Simulation summary

We ran our DFT code (r2SCAN) on Al3InP2As2 on Si2Ge5Sn (ε = −1.6%) with cation-first stacking (remark: positive if it keeps its carrier in the second material) and found that its valence-band offset ΔE_v is 1.30 eV.
We ran our DFT code (LDA) on AlInAs2 on AlGa3Sb4 (ε = +0%) with cation-first stacking (remark: positive if it keeps its carrier in the second material) and found that its valence-band offset ΔE_v is 0.418 eV and its conduction band offset (CBO) is -0.375 eV.
When AlInAs2 on GaInAs2 at +0% strain, cation first is calculated with our DFT code (PBE) (remark: positive if it keeps its carrier in the second material), the valence-band offset ΔE_v is 0.207 eV and the conduction band offset (CBO) is 0.590 eV.
We ran VASP (PBE) on GaIn3AsSb3 on InAs (ε = +0%) with cation-first stacking (remark: positive if it keeps its carrier in the second material) and found that its valence-band offset ΔE_v is -0.548 eV and its conduction band offset (CBO) is 0.382 eV.
When AlIn3As4 on AlGaSb2 (ε = −0.5%) with cation-first stacking is calculated with VASP (LAK) (remark: positive if it keeps its carrier in the second material), the valence-band offset ΔE_v is 0.530 eV and the conduction band offset (CBO) is -0.413 eV.
When In4PAs3 on AlGa3Sb4 (ε = −1%) with cation-first stacking is calculated with our DFT code (LDA) (remark: positive if it keeps its carrier in the second material), the valence-band offset ΔE_v is 0.500 eV and the conduction band offset (CBO) is -0.891 eV.
We ran HSE06 with PBE spin-orbit shift and PBE potential alignment on MgCdSe2 on In2PAs (ε = +0.8%) with cation-first stacking (remark: positive if it keeps its carrier in the second material) and found that its valence-band offset ΔE_v is 1.48 eV and its conduction band offset (CBO) is 0.140 eV.
We ran HSE06 with PBE spin-orbit shift and PBE potential alignment on AlGaAs2 grown anion-first on GaAs that is strained by −1.3% (remark: positive if it keeps its carrier in the second material) and found that its valence-band offset ΔE_v is 0.271 eV and its conduction band offset (CBO) is 0.148 eV.
We ran VASP (LAK) on CdS grown anion-first on Ga3InAs4 that is strained by +1% (remark: positive if it keeps its carrier in the second material) and found that its valence-band offset ΔE_v is 1.00 eV and its conduction band offset (CBO) is 0.140 eV.
We ran our DFT code (LDA) on AlIn3As4 on AlIn3As4 at +0.25% strain, cation first, with Ge–Ge pairs (remark: positive if it keeps its carrier in the second material) and found that its valence-band offset ΔE_v is 0.326 eV and its conduction band offset (CBO) is -0.326 eV.